First-principles data

## La<sub>12</sub>Co<sub>5</sub>In (Immm)
r2SCAN results
calculated E<sub>g</sub>: 0.0 eV